Simulation summary

dehydrated a-SiO₂ surface carrying free OH groups (1.4 per nm²) alongside strained, exposed Si atoms, C atom (bonded to 3 H and C; one of 2 alike) of intact adsorbed AlMe2(OiPr), coverage = 0.69/nm2 / PBEsol ΔSCF on r2SCAN+rVV10 geometries (remark: not checked against measurements; one small patch, and a learned potential made the glass; the surface is metastable, as it has a lower form; at best metastable, as a reacted form is lower) / chemical shift of the C 1s binding energy against C with 3 H and one C as neighbours in the free AlMe2(OiPr) molecule: 0.52 eV
Mo(110)-(2×1)-O (θ = 1/2, 3-fold hollow sites), C atom (in CH3S; bonded to 3 H and S) of reacted MeSH (split into CH3S (on Mo) and H (on Mo)), coverage = 0.89/nm2 / RPBE ΔSCF on r2SCAN+rVV10 geometries (remark: not checked against measurements; other products may be lower) / core-level C 1s binding-energy shift (relative to C bonded to 3 H and S in gaseous MeSH, after adding the adsorbate-free surface's work function): -2.07 eV
amorphous HfO₂ bearing 6.7 OH groups per square nanometer, C atom (in C8H25N4Zr; bonded to 3 H and N; one of 8 alike) of reacted Zr(NMe2)4 (turned into C8H25N4Zr (with H from the slab, on Hf and O)), coverage = 0.84/nm2 / r2SCAN ΔSCF on r2SCAN+rVV10 geometries (remark: not checked against measurements; one small patch, and a learned potential made the glass; other products may be lower) / C 1s XPS chemical shift referenced to carbon bonded to 3 H and N in gaseous tetrakis(dimethylamido)zirconium(IV): -0.42 eV / initial-state contribution to the C 1s core-level shift relative to C bonded to 3 H and N in gas-phase Zr(NMe2)4: 0.44 eV / final-state (screening) part of the C 1s shift (relative to C bonded to 3 H and N in gaseous Zr(NMe2)4): -0.86 eV
amorphous InGaZnO₄ bearing 6.9 OH groups per square nanometer, C atom (in a molecule with no bond to the surface; bonded to H, 2 C and Ru; one of 8 alike) of intact adsorbed Ru(EtCp)2, coverage = 0.86/nm2 / r2SCAN ΔSCF on r2SCAN+rVV10 geometries (remark: not checked against measurements; one small patch, and a learned potential made the glass; the surface is metastable, as it has a lower form) / core-level C 1s binding-energy shift (relative to C bonded to H, 2 C and Ru in gaseous Ru(EtCp)2, 1.43, 1.43 and 2.18 Å from its heavy neighbours): -0.51 eV / initial-state part of the C 1s shift (relative to C bonded to H, 2 C and Ru in gaseous Ru(EtCp)2, 1.43, 1.43 and 2.18 Å from its heavy neighbours): 0.44 eV / final-state (screening) part of the C 1s shift (relative to C bonded to H, 2 C and Ru in gaseous Ru(EtCp)2, 1.43, 1.43 and 2.18 Å from its heavy neighbours): -0.95 eV
clean TiN(100), C atom (bonded to 3 H and C) of intact adsorbed Si(nPr)Cl3, coverage = 0.86/nm2 / PBEsol ΔSCF on r2SCAN+rVV10 geometries (remark: not checked against measurements; at best metastable, as a reacted form is lower; a bond of the surface opens; the hole is probably overscreened in this small cell) / core-level C 1s binding-energy shift (relative to C bonded to 3 H and C in gaseous Si(nPr)Cl3, after adding the adsorbate-free surface's work function): -2.05 eV
hydroxyl-covered (0001) face of alpha-Al₂O₃ bearing 15.3 bridged OH groups per square nanometre, C atom (bonded to 3 H and C; one of 8 alike) of intact adsorbed Hf(OiPr)4, coverage = 0.73/nm2 / PBEsol ΔSCF on r2SCAN+rVV10 geometries (remark: not checked against measurements) / core-level C 1s binding-energy shift (relative to C bonded to 3 H and C in gaseous Hf(OiPr)4): -0.87 eV
clean Ta(110) surface, C atom (in C2H5O; bonded to 3 H and C) of reacted EtOH (split into C2H5O (on Ta) and H (on Ta)), coverage = 0.81/nm2 / r2SCAN ΔSCF on r2SCAN+rVV10 geometries (remark: not checked against measurements; other products may be lower) / core-level C 1s binding-energy shift (relative to C bonded to 3 H and C in gaseous EtOH, after adding the adsorbate-free surface's work function): -0.90 eV / initial-state part of the C 1s shift (relative to C bonded to 3 H and C in gaseous EtOH, after adding the adsorbate-free surface's work function): 1.35 eV / final-state (screening) part of the C 1s shift (relative to C bonded to 3 H and C in gaseous EtOH, after adding the adsorbate-free surface's work function): -2.25 eV
Si(100)-p(2×2) (clean, buckled dimers), C atom (bonded to 2 C and O) of intact adsorbed hexafluoroacetylacetone (enol), coverage = 0.85/nm2 / r2SCAN ΔSCF on r2SCAN+rVV10 geometries (remark: not checked against measurements; less sure, as electrons probably drifted into a level that the hole pulls down) / C 1s core-level shift vs. gas-phase hexafluoroacetylacetone (reference C bonded to O and 2 C, 1.23, 1.43 and 1.54 Å from its non-H neighbours): -2.76 eV / final-state (screening) part of the C 1s shift (relative to C bonded to O and 2 C in gaseous Hhfac, 1.23, 1.43 and 1.54 Å from its heavy neighbours): -2.03 eV